Crystal  Symmetry  Case  Functional  Remark  Result
CaMgBi  I4/mmm  -  v2-sregTM  -  average DOS within approximately ±0.2 eV of the Fermi level 0.237 states/eV per atom
(001) Co8Ga surface  I4/mmm  3.5 Å thin film  DFT-HSE06  doubtful: the cells may be in different spin or electronic states, so their differences needn't come from the stated change  average DOS within approximately ±0.2 eV of the Fermi level 0.108 states/eV per atom; DOS spin polarization near E_F 99.43 %; maximum spin magnetic moment on a single atom 2.121 Bohr magnetons
CoPd5  Cmmm  (100) surface, 5.7 Å film  HSE03  -  average DOS within approximately ±0.2 eV of the Fermi level 0.507 states/eV per atom; DOS spin polarization near E_F -48.52 %; maximum spin magnetic moment on a single atom 2.596 Bohr magnetons
CdSnZn2Te4  C2/m  -  DFT-r2SCAN  -  average DOS within approximately ±0.2 eV of the Fermi level 0.143 states/eV per atom
(110) orthorhombic palladium monogermanide surface  -  6.1 Å thin film  DFT-r2SCAN  -  average DOS within approximately ±0.2 eV of the Fermi level 0.448 states/eV per atom
(010) Ca2RhGeSn surface  C2/m  8.8 Å thin film  HSEsol  -  average DOS within approximately ±0.2 eV of the Fermi level 0.315 states/eV per atom
(100) BaPd2InGe surface  P4/nmm  4.5 Å thin film  DFT-PBEsol  -  average DOS within approximately ±0.2 eV of the Fermi level 0.434 states/eV per atom
Fe4Al3  I4/mmm  -  DFT-HSE06  -  average DOS within approximately ±0.2 eV of the Fermi level 0.300 states/eV per atom; DOS spin polarization near E_F -15.07 %; maximum spin magnetic moment on a single atom 2.944 Bohr magnetons